{"formula": "ZnCo₂Y₃", "sg": "P4/mmm", "xc": "HSE", "remark": "without LO-TO splitting", "top zone-centre optical mode [cm-1]": 173}
{"formula": "Mg₄SSe₃", "sg": "Pm-3m", "case": "3 GPa", "xc": "GGA-PBEsol", "remark": "without LO-TO splitting", "top zone-centre optical mode [cm-1]": 268}
{"formula": "AlGa₃P₂As₂", "sg": "R3m", "case": "under biaxial strain of +3% in the (11-20) plane, other dimensions fixed", "xc": "GGA-PBEsol", "remark": "without LO-TO splitting", "top zone-centre optical mode [cm-1]": 397}
{"formula": "PtIr₅", "sg": "Cmmm", "case": "under biaxial strain of +2% in the (001) plane, other dimensions fixed", "xc": "r²SCAN", "remark": "without LO-TO splitting", "top zone-centre optical mode [cm-1]": 179}
{"formula": "ZrMo2N3", "sg": "P-6m2", "xc": "GGA-PBEsol", "remark": "without LO-TO splitting", "top zone-centre optical mode [cm-1]": 648}
{"formula": "GeSi₅N₈", "sg": "F-43m", "case": "2 GPa", "xc": "GGA-PBEsol", "remark": "without LO-TO splitting", "top zone-centre optical mode [cm-1]": 970}
{"formula": "AlGaNa₂O₄", "sg": "I-4", "xc": "r²SCAN", "remark": "without LO-TO splitting", "top zone-centre optical mode [cm-1]": 773}
{"formula": "Ga₂Ir₂Sc", "sg": "I4/mmm", "xc": "HSE", "remark": "without LO-TO splitting", "top zone-centre optical mode [cm-1]": 301}
{"formula": "Ti₄Ag", "sg": "I4/mmm", "xc": "HSE", "remark": "without LO-TO splitting", "top zone-centre optical mode [cm-1]": 272}
{"formula": "Bi₂SrS₆", "sg": "P-31m", "case": "[1-100] axis strained uniaxially by -1%", "xc": "r²SCAN", "remark": "without LO-TO splitting", "top zone-centre optical mode [cm-1]": 302}
{"formula": "GaPt₂Zr₂Sb", "sg": "I-42d", "case": "[110] axis strained uniaxially by +1.6%", "xc": "GGA-PBEsol", "remark": "without LO-TO splitting", "top zone-centre optical mode [cm-1]": 232}
{"formula": "AlInSc₂N₄", "sg": "R-3m", "xc": "GGA-PBEsol", "remark": "without LO-TO splitting", "top zone-centre optical mode [cm-1]": 672}